PW91 run on Mo3Se5S, 2D slab, -0.75% biaxial strain in its plane (remark: doubtful) finished: electron affinity = 4.0 eV
PBEsol run on cadmium(II) iodide, 2D slab, +2.25% biaxial strain in its plane finished: electron affinity = 3.9 eV
LDA run on Ga4SeS3, sheet (remark: doubtful) finished: electron affinity = 4.0 eV
WC run on BiSbTe3, 2D slab finished: electron affinity = 4.2 eV
PBE0@PBE run on InGaS2, sheet finished: electron affinity = 3.8 eV
PBEsol run on SbScSe2Te, 2D slab (remark: doubtful) finished: electron affinity = 4.1 eV
PBE run on WMoS4, 2D slab, +1.5% uniaxial strain in its plane, at right angles to a shortest lattice vector finished: electron affinity = 4.1 eV
PBEsol run on SnPtS4, 2D slab finished: electron affinity = 4.8 eV